Computed values

Task: estimate the DFT (r2SCAN) result for LiScSi (No. 189).
Answer: mass per unit volume 2.59 g/cm3, energy relative to competing phases -9 meV/atom, E_coh per atom 4.03 eV/atom and density of states at the Fermi level 0.10 per eV per atom

Task: estimate the r2SCAN+rVV10 result for NbSbZn (No. 129).
Answer: mass per unit volume 8.10 g/cm3, energy relative to competing phases 278 meV/atom, E_coh per atom 3.74 eV/atom and density of states at the Fermi level 0.84 per eV per atom

Q: What does r2SCAN+rVV10 give for Tl2Ge2Te3 (R-3m)?
A: The mass per unit volume is 7.50 g/cm3, the energy relative to competing phases is 83 meV/atom, the E_coh per atom is 3.03 eV/atom and the density of states at the Fermi level is 0.04 per eV per atom.

Q: What does hybrid DFT (HSE06) give for HLa₂P₃Sr₂ (No. 123)?
A: The mass per unit volume is 4.16 g/cm3.

Task: estimate the r2SCAN+rVV10 result for AuCrSe₂ (No. 166).
Answer: mass per unit volume 7.66 g/cm3 and E_coh per atom 3.77 eV/atom

Q: What does r2SCAN+rVV10 give for α-PtO2 (P-3m1)?
A: The mass per unit volume is 11.10 g/cm3 and the E_coh per atom is 4.54 eV/atom.
When it is measured, the density is 10.2 g/cm³.

Task: estimate the DFT (r2SCAN) result for Cs2Cu2TiSe4 (P42/mcm).
Answer: mass per unit volume 5.05 g/cm3, energy relative to competing phases -54 meV/atom and E_coh per atom 3.80 eV/atom

Q: What does DFT-PBE give for Sr2Mg3Ag (R-3m)?
A: The mass per unit volume is 3.36 g/cm3, the energy relative to competing phases is 20 meV/atom, the E_coh per atom is 1.86 eV/atom and the density of states at the Fermi level is 0.75 per eV per atom.

Task: estimate the vdW-DF-cx result for TaNbS2Cl2 (Pm).
Answer: mass per unit volume 5.96 g/cm3 and energy relative to competing phases 27 meV/atom

Q: What does DFT (r2SCAN) give for Cs₂Nb₃O₁₂Re (No. 160)?
A: The mass per unit volume is 5.33 g/cm3, the energy relative to competing phases is 16 meV/atom and the E_coh per atom is 6.04 eV/atom.

Task: estimate the DFT (r2SCAN) result for LaLiSb₂ (No. 129).
Answer: mass per unit volume 6.00 g/cm3, energy relative to competing phases -28 meV/atom, E_coh per atom 3.71 eV/atom and density of states at the Fermi level 0.18 per eV per atom

Q: What does DFT (r2SCAN) give for Ac3Sn (Pm-3m)?
A: The mass per unit volume is 8.81 g/cm3, the energy relative to competing phases is 116 meV/atom, the E_coh per atom is 3.86 eV/atom and the density of states at the Fermi level is 1.21 per eV per atom.

Q: What does DFT (r2SCAN) give for AlB₄Li₂ (No. 166)?
A: The mass per unit volume is 1.92 g/cm3, the energy relative to competing phases is 56 meV/atom, the E_coh per atom is 4.69 eV/atom and the density of states at the Fermi level is 0.17 per eV per atom.

Task: estimate the DFT (r2SCAN) result for lithium aluminum disulfide (No. 166).
Answer: mass per unit volume 2.56 g/cm3, energy relative to competing phases 71 meV/atom and E_coh per atom 4.17 eV/atom

Q: What does r2SCAN+rVV10 give for Ba₂GeI₆ (No. 157)?
A: The mass per unit volume is 5.24 g/cm3, the energy relative to competing phases is 41 meV/atom and the E_coh per atom is 3.37 eV/atom.

Q: What does DFT (r2SCAN) give for BiMnNa (No. 129)?
A: The mass per unit volume is 6.05 g/cm3, the energy relative to competing phases is -98 meV/atom and the E_coh per atom is 2.55 eV/atom.